compound; space group; case; functional; remark; result
ZrVO4F; C2/m; -; WC; doubtful: it includes the strain energy of another functional's geometry; energy of formation -3.00 eV per atom
HfCoAl2; Cmcm; (001) surface, 6.6 Å film; MACE-MPA-0 (machine-learned potential); -; surface energy 2.05 J/m²